Calculated properties

crystal, symmetry, functional, volume [Å³/atom]
Rb2TaNiS4, C2/c, r²SCAN+rVV10, 27.2
MnZn2Ga, P4/mmm, r²SCAN, 14.0